* SrMgCdCl6 [P-31c, trigonal]: r2SCAN+SOC valence-band spin splitting 0.00 meV, coefficient α of the SOC-induced valence-band spin splitting 0.00 eV Å, conduction-band spin splitting Δ_c 0.00 meV, conduction-band spin-splitting constant α 0.00 eV Å